According to PBEsol ΔSCF on r2SCAN+rVV10 geometries, a surface Ga atom (bonded to 3 O, and to 2 F of the adsorbate; 0.1 Å above the adsorbate-free surface's top heavy atom) beside reacted MoF6 (split into F4Mo (on Ga and O) and 2 × F (on Ga)) on bare β-Ga2O3(010) (coverage 0.73 per nm²) (remark: its lab check passed, but had no case like this; the surface is metastable, as it has a lower form; other products may be lower) has a Ga 2p3/2 CLS relative to the substrate component of 0.91 eV. At the r2SCAN ΔSCF on r2SCAN+rVV10 geometries level, a surface Ga atom (bonded to 3 As, and to O of the adsorbate; 2.6 Å below the adsorbate-free surface's top heavy atom) beside intact adsorbed O2 on bare In₀.₅Ga₀.₅As (110) substrate (surface concentration Γ = 0.69 nm⁻²) (remark: its lab check passed, but had no case like this; the alloy is an ordered stand-in; a bond of the surface opens) shows a Ga 2p3/2 CLS relative to the substrate component of 0.12 eV, an initial-state term of ΔEB(Ga 2p3/2) relative to the substrate line of -0.13 eV and a final-state component of the Ga 2p3/2 CLS (referenced to the substrate line) of 0.25 eV.